Computed values

Formula, System, Theory, Remark, Weakest principal component of the silver-107 hyperfine interaction [MHz], ¹⁰⁷Ag HFC tensor eigenvalue with the second-largest absolute value [MHz], Largest-magnitude principal value of the ¹⁰⁷Ag hyperfine tensor [MHz], Core-polarisation contribution to A_iso(Ag-107) [MHz]
ZnO (zinc oxide), "silver-nitrogen pair (AgZn–NO), charge -1, spin 1/2, about C3v symmetry, nucleus: Ag with 1 N at 2.14 Å and 3 O at 2.25 to 2.26 Å, part of the defect, 2.14 Å from the atom with the most spin", hybrid DFT (HSE06), "transition-metal guests' couplings missed their lab check; the orbital term is left out, and may be large", -0.59, -0.59, -79.2, 6.97